Simulation summary

crystal & case & method & remark & initial-state In 1s binding-energy shift (relative to its element's mean in the defect-free film) [eV] & initial-state In 1s binding-energy shift (relative to the same atom without the defect) [eV] \\
\hline
amorphous InGaZnO4 & In atom (with a share of the trapped electrons; neighbours O at 2.06, 2.31, 2.31 and 2.38 Å; nearest metal Zn at 2.86 Å; 1.63 Å from the defect) at an O vacancy (charge 0; the missing O was bonded to 3 In and 1 Zn; nearest metals Zn at 1.6 Å, In at 1.6 Å, In at 2.3 Å, In at 2.5 Å and Ga at 3.6 Å) & DFT-r2SCAN & not checked against measurements; a learned potential made the glass; with the core hole its sign may differ & 0.68 & 0.41 \\